Calculated properties

Calculations on the reaction Si-H* + Ta(NMe2)5 → Si-Ta(NMe2)4* + HNMe2 (ligand exchange on a hydrogen-ended surface) on Si(111) with a monolayer of hydrogen (one H bound to each top Si) (calculated in a cell of 1.15 square nanometers) with r²SCAN+rVV10 (remark: its k-points omit Γ, so the gap may be too wide) yield an ε_HOMO of the starting slab relative to the vacuum level of -5.05 eV, a position of the initial slab's lowest empty electronic state relative to E_vac of -3.62 eV, a top of the slab's occupied states referenced to vacuum after the step once any gaseous product has left of -3.41 eV and a slab LUMO energy relative to vacuum after the reaction step (any gaseous product removed) of -2.00 eV. Calculations on the reaction O-SiHCl2* + O → O-SiCl2* + OH (hydrogen abstraction by a radical; following O-H* + SiHCl3 → O-SiHCl2* + HCl; the grafted Si is bonded to one O of the surface) on α-cristobalite SiO2(101) with 4.9 single silanols per nm² (1.63 nm² cell) with r²SCAN+rVV10 yield an ε_HOMO of the starting slab relative to the vacuum level of -8.08 eV and a position of the initial slab's lowest empty electronic state relative to E_vac of -1.37 eV.